DFT results

Compound; Symmetry; System; Functional; Result
Ta7Fe6; R-3m; -; r²SCAN; volume 14.8 Å³/atom
ScNi2Si2 (scandium nickel silicide); I4/mmm; (104)-oriented surface, spin-paired calculation; r²SCAN; surface energy 1.76 J/m2
CoMn2O4; I41/amd; -; r2SCAN+U, with HSE06's ε∞; static permittivity 11.0
Ti3FeAs2; P-4m2; -; r²SCAN; "largest atomic moment 2.34 μB; magnetisation 0.00 T; size of the spin polarisation at Fermi level 0.00 %; lead of parallel spins over the best other order -74 meV per magnetic atom"
Pt3Si (platinum silicide); Pm-3m; -; r²SCAN; net moment 0.00 μB/atom
Nowotny–Juza LiMgAs; -; -; the RPA on formation and cohesion (on r2SCAN's orbitals); cohesive energy by the RPA 2.77 eV per atom
TlO(OH); Pmn21; -; HSE06; calculated band gap 1.17 eV
Ta2CrB2 (tantalum chromium boride); P4/mbm; -; PBEsol; net moment 0.00 μB/atom